β-Si$_3$N$_4$(10$\bar{1}$0) after N → 3 Cl substitution at 2.3 sites/nm² on the clean surface (1.32 nm² cell) was studied in HSE06//r²SCAN+rVV10 (remark: a rebuilt layer, which a real surface needn't reach), where its E$_{CBM}$ − E$_{vac}$ for the slab's top half equals -2.21 eV.